First-principles data

monoclinic Ga2 La4 Sn5 (C2/m), spin-orbit: if heavy | derived from Eliashberg theory (on r²SCAN's linear response, with PBEsol's spin-orbit correction) | clean-limit depairing current density: 5.75 MA/cm²
trigonal Mo1 O6 Sc2 (P321) | r²SCANh | electronic contribution to the dielectric constant: 5.02 | min ω$_{opt}$(Γ): 34 cm-1 | ω$_{max}$(Γ) with LO–TO splitting: 836 cm-1